First-principles data

tungsten aluminum nitride (WAlN<sub>2</sub>) in P3m1, #156, (11-20) surface plane, 5.9 Å thick film / DFT (r2SCAN) / calculated direct band gap 0.503 eV